Calculated properties

We ran GGA-PBE on SrAl2Si2 (P-3m1) and found that its ΔHf is -0.3 eV/atom.